## Ba6P2NS in P21/c
r2SCAN+rVV10 results
Ba 5d contribution to N(E_F) in states per eV per Ba atom: 0.31
P 3p contribution to N(E_F) in states per eV per P atom: 0.096
N 2p contribution to N(E_F) in states per eV per N atom: 0.057
S 3p contribution to N(E_F) in states per eV per S atom: 0.042

## Ni2SnTe in No. 187
r2SCAN results
Ni 3d contribution to N(E_F) in states per eV per Ni atom: 0.47
Sn 5s contribution to N(E_F) in states per eV per Sn atom: 0.10
Sn 5p contribution to N(E_F) in states per eV per Sn atom: 0.20
Te 5s contribution to N(E_F) in states per eV per Te atom: 0.023
Te 5p contribution to N(E_F) in states per eV per Te atom: 0.40

## Sc4Ni3Ga16 in No. 123
r2SCAN results
Sc 3d contribution to N(E_F) in states per eV per Sc atom: 0.43
Ni 3d contribution to N(E_F) in states per eV per Ni atom: 0.32
Ga 4s contribution to N(E_F) in states per eV per Ga atom: 0.062
Ga 4p contribution to N(E_F) in states per eV per Ga atom: 0.13

## Ca3Mg8Zn3 in No. 71
r2SCAN results
Ca 3d contribution to N(E_F) in states per eV per Ca atom: 0.82
Zn 3d contribution to N(E_F) in states per eV per Zn atom: 0.006

## NdRhSn in No. 189
r2SCAN results
Nd 5d contribution to N(E_F) in states per eV per Nd atom: 0.84
Rh 4d contribution to N(E_F) in states per eV per Rh atom: 0.61
Sn 5s contribution to N(E_F) in states per eV per Sn atom: 0.023
Sn 5p contribution to N(E_F) in states per eV per Sn atom: 0.73

## YMgAu2 in No. 225
r2SCAN results
Y 4d contribution to N(E_F) in states per eV per Y atom: 0.93
Au 5d contribution to N(E_F) in states per eV per Au atom: 0.071

## LaRuGeSi2 in No. 107
r2SCAN results
La 5d contribution to N(E_F) in states per eV per La atom: 0.28
La 4f contribution to N(E_F) in states per eV per La atom: 0.10
Ru 4d contribution to N(E_F) in states per eV per Ru atom: 0.55
Ge 4s contribution to N(E_F) in states per eV per Ge atom: 0.024
Ge 4p contribution to N(E_F) in states per eV per Ge atom: 0.27
Si 3p contribution to N(E_F) in states per eV per Si atom: 0.19

## La6P3TeS2 in No. 12
r2SCAN+rVV10 results
La 5d contribution to N(E_F) in states per eV per La atom: 0.59
La 4f contribution to N(E_F) in states per eV per La atom: 0.093
P 3p contribution to N(E_F) in states per eV per P atom: 0.062
Te 5s contribution to N(E_F) in states per eV per Te atom: 0.002
Te 5p contribution to N(E_F) in states per eV per Te atom: 0.073
S 3p contribution to N(E_F) in states per eV per S atom: 0.058

## GdRu4Sn6 in I-42m
r2SCAN results
Gd 5d contribution to N(E_F) in states per eV per Gd atom: 0.50
Gd 4f contribution to N(E_F) in states per eV per Gd atom: 0.059
Ru 4d contribution to N(E_F) in states per eV per Ru atom: 0.84
Sn 5s contribution to N(E_F) in states per eV per Sn atom: 0.029
Sn 5p contribution to N(E_F) in states per eV per Sn atom: 0.33

## Sr3RuC4 in C2/m
r2SCAN results
Sr 4d contribution to N(E_F) in states per eV per Sr atom: 0.15
Ru 4d contribution to N(E_F) in states per eV per Ru atom: 0.15
C 2p contribution to N(E_F) in states per eV per C atom: 0.068

## Co2NiCu in P4mm
r2SCAN results
Co 3d contribution to N(E_F) in states per eV per Co atom: 0.56
Ni 3d contribution to N(E_F) in states per eV per Ni atom: 0.52
Cu 3d contribution to N(E_F) in states per eV per Cu atom: 0.14

## Na2Ni2TiS4 in No. 12
r2SCAN results
Ni 3d contribution to N(E_F) in states per eV per Ni atom: 0.95
Ti 3d contribution to N(E_F) in states per eV per Ti atom: 0.46
S 3p contribution to N(E_F) in states per eV per S atom: 0.23

## EuMg5Sb4 in No. 164
r2SCAN+rVV10 results
Eu 5d contribution to N(E_F) in states per eV per Eu atom: 0.030
Eu 4f contribution to N(E_F) in states per eV per Eu atom: 0.62
Sb 5s contribution to N(E_F) in states per eV per Sb atom: 0.001
Sb 5p contribution to N(E_F) in states per eV per Sb atom: 0.015

## TiTa4W5 in No. 123
r2SCAN results
Ti 3d contribution to N(E_F) in states per eV per Ti atom: 1.15
Ta 5d contribution to N(E_F) in states per eV per Ta atom: 0.55
W 5d contribution to N(E_F) in states per eV per W atom: 0.94

## Cu2Zn5 in No. 15
r2SCAN results
Cu 3d contribution to N(E_F) in states per eV per Cu atom: 0.063
Zn 3d contribution to N(E_F) in states per eV per Zn atom: 0.005

## Y2ZnSn in No. 11
r2SCAN results
Y 4d contribution to N(E_F) in states per eV per Y atom: 1.04
Zn 3d contribution to N(E_F) in states per eV per Zn atom: 0.012
Sn 5s contribution to N(E_F) in states per eV per Sn atom: 0.011
Sn 5p contribution to N(E_F) in states per eV per Sn atom: 0.17

## ZrRu3Ga2 in No. 123
r2SCAN results
Zr 4d contribution to N(E_F) in states per eV per Zr atom: 0.17
Ru 4d contribution to N(E_F) in states per eV per Ru atom: 0.84
Ga 4s contribution to N(E_F) in states per eV per Ga atom: 0.011
Ga 4p contribution to N(E_F) in states per eV per Ga atom: 0.15

## FePdO4 in No. 109
r2SCAN+U results
Fe 3d contribution to N(E_F) in states per eV per Fe atom: 0.16
Pd 4d contribution to N(E_F) in states per eV per Pd atom: 0.23
O 2p contribution to N(E_F) in states per eV per O atom: 0.24

## Mg2Pt5Si in No. 55
r2SCAN results
Pt 5d contribution to N(E_F) in states per eV per Pt atom: 0.10
Si 3p contribution to N(E_F) in states per eV per Si atom: 0.15

## PdPtCu3 in No. 12
r2SCAN results
Pd 4d contribution to N(E_F) in states per eV per Pd atom: 0.41
Pt 5d contribution to N(E_F) in states per eV per Pt atom: 0.62
Cu 3d contribution to N(E_F) in states per eV per Cu atom: 0.14

## Zr4AuZn5 in C2/m
r2SCAN results
Zr 4d contribution to N(E_F) in states per eV per Zr atom: 1.05
Au 5d contribution to N(E_F) in states per eV per Au atom: 0.10
Zn 3d contribution to N(E_F) in states per eV per Zn atom: 0.018

## V12Fe3Ni in No. 47
r2SCAN results
V 3d contribution to N(E_F) in states per eV per V atom: 0.62
Fe 3d contribution to N(E_F) in states per eV per Fe atom: 0.62
Ni 3d contribution to N(E_F) in states per eV per Ni atom: 0.45

## BaSr2Ga in No. 63
r2SCAN results
Ba 5d contribution to N(E_F) in states per eV per Ba atom: 0.18
Sr 4d contribution to N(E_F) in states per eV per Sr atom: 0.16
Ga 4s contribution to N(E_F) in states per eV per Ga atom: 0.005
Ga 4p contribution to N(E_F) in states per eV per Ga atom: 0.46

## Y2Ru3PtSi4 in No. 115
r2SCAN results
Y 4d contribution to N(E_F) in states per eV per Y atom: 0.46
Ru 4d contribution to N(E_F) in states per eV per Ru atom: 0.47
Pt 5d contribution to N(E_F) in states per eV per Pt atom: 0.11
Si 3p contribution to N(E_F) in states per eV per Si atom: 0.15

## Gd2Pd2In in No. 127
r2SCAN results
Gd 5d contribution to N(E_F) in states per eV per Gd atom: 0.61
Gd 4f contribution to N(E_F) in states per eV per Gd atom: 0.039
Pd 4d contribution to N(E_F) in states per eV per Pd atom: 0.12
In 5s contribution to N(E_F) in states per eV per In atom: 0.031
In 5p contribution to N(E_F) in states per eV per In atom: 0.57

## Sr2Ag7 in No. 166
r2SCAN results
Sr 4d contribution to N(E_F) in states per eV per Sr atom: 0.78
Ag 4d contribution to N(E_F) in states per eV per Ag atom: 0.061

## AgZn8Ga5 in I-4
r2SCAN results
Ag 4d contribution to N(E_F) in states per eV per Ag atom: 0.047
Zn 3d contribution to N(E_F) in states per eV per Zn atom: 0.010
Ga 4s contribution to N(E_F) in states per eV per Ga atom: 0.063
Ga 4p contribution to N(E_F) in states per eV per Ga atom: 0.40

## Pt6GaSi in No. 121
r2SCAN results
Pt 5d contribution to N(E_F) in states per eV per Pt atom: 0.62
Ga 4s contribution to N(E_F) in states per eV per Ga atom: 0.10
Ga 4p contribution to N(E_F) in states per eV per Ga atom: 0.092
Si 3p contribution to N(E_F) in states per eV per Si atom: 0.087

## Pd8GeTe2 in No. 12
r2SCAN results
Pd 4d contribution to N(E_F) in states per eV per Pd atom: 0.27
Ge 4s contribution to N(E_F) in states per eV per Ge atom: 0.072
Ge 4p contribution to N(E_F) in states per eV per Ge atom: 0.30
Te 5s contribution to N(E_F) in states per eV per Te atom: 0.051
Te 5p contribution to N(E_F) in states per eV per Te atom: 0.49

## TiNi4Pt in No. 191
r2SCAN results
Ti 3d contribution to N(E_F) in states per eV per Ti atom: 0.13
Ni 3d contribution to N(E_F) in states per eV per Ni atom: 0.74
Pt 5d contribution to N(E_F) in states per eV per Pt atom: 0.23

## V3Rh5 in No. 65
r2SCAN results
V 3d contribution to N(E_F) in states per eV per V atom: 0.93
Rh 4d contribution to N(E_F) in states per eV per Rh atom: 0.40

## SrCu7Zn5 in No. 44
r2SCAN results
Sr 4d contribution to N(E_F) in states per eV per Sr atom: 0.65
Cu 3d contribution to N(E_F) in states per eV per Cu atom: 0.082
Zn 3d contribution to N(E_F) in states per eV per Zn atom: 0.009